Computed values

nickel, Ru-vacancy complex (VNi–RuNi), in the energetically most favorable arrangement on its migration route; RPBE; site-projected magnetic moment at the solute, μ$_{solute}$: 0.9 μ_B; change in total magnetic moment due to the defect: -0.2 μ_B